Calculated properties

Q: What does r2SCAN give for the neutral point defect Al_i in hexagonal TaCrAlC (space group P-6m2, No. 187) (32-atom cell) (remark: doubtful)?
A: The net spin magnetisation per cell is 13.64 μB.

Q: What does LDA give for the point defect Bi_Pb (site 2 of 2) in orthorhombic Pb3SnSe4 (space group Cmmm, No. 65) (16.7% Bi) (remark: doubtful)?
A: The net spin magnetisation per cell is 0.000 μB and the largest local magnetic moment (spin contribution) is 0.000 μB.